Computed values

monoclinic SnPd₄Sc (space group C2/m, no. 12) | r²SCAN | optical dielectric constant (real part, 633 nm): -4.6 | imaginary part of the relative permittivity at 633 nm: 18
hexagonal Ir₃GdB₂ (space group P6/mmm, no. 191) | r²SCAN | optical dielectric constant (real part, 633 nm): 8.3 | imaginary part of the relative permittivity at 633 nm: 20
monoclinic Sn₂In₄Ba₃ (space group C2/m, no. 12) | r²SCAN | optical dielectric constant (real part, 633 nm): 3.8 | imaginary part of the relative permittivity at 633 nm: 19
tetragonal AuRh₂Ru (space group P4/mmm, no. 123) | r²SCAN | optical dielectric constant (real part, 633 nm): -27 | imaginary part of the relative permittivity at 633 nm: 31
orthorhombic AlHf₃B₄ (space group Pmmm, no. 47) | r²SCAN | optical dielectric constant (real part, 633 nm): 6.0 | imaginary part of the relative permittivity at 633 nm: 18
SrYRh2In4 (space group Amm2) | r²SCAN | optical dielectric constant (real part, 633 nm): -0.86 | imaginary part of the relative permittivity at 633 nm: 15
orthorhombic Mo₃V₃Si₂ (space group Pmm2, no. 25) | r²SCAN | optical dielectric constant (real part, 633 nm): 5.0 | imaginary part of the relative permittivity at 633 nm: 38
orthorhombic Rh₂Y₂La (space group Cmcm, no. 63) | r²SCAN | optical dielectric constant (real part, 633 nm): 1.0 | imaginary part of the relative permittivity at 633 nm: 20
cubic AlCu₂Mg₃ (space group Fd3̄m, no. 227) | r²SCAN | optical dielectric constant (real part, 633 nm): -29 | imaginary part of the relative permittivity at 633 nm: 27
MnP-type palladium monogermanide | r²SCAN | optical dielectric constant (real part, 633 nm): 2.0 | imaginary part of the relative permittivity at 633 nm: 23
tetragonal GaSrLi (space group I4/mmm, no. 139) | r²SCAN | optical dielectric constant (real part, 633 nm): -4.4 | imaginary part of the relative permittivity at 633 nm: 18
hexagonal In₃Ir₂NiMg₃ (space group P6̄2m, no. 189) | r²SCAN | optical dielectric constant (real part, 633 nm): -7.9 | imaginary part of the relative permittivity at 633 nm: 15